Ba2HfS4 (space group I4/mmm) was studied in DFT-LDA, where its calculated Eg equals 0.59 eV. Ti3AuN (space group Pm-3m) ((001) plane strained biaxially by +3%, remaining dimensions unchanged) was studied in r2SCAN meta-GGA, where its calculated Eg equals 0.00 eV.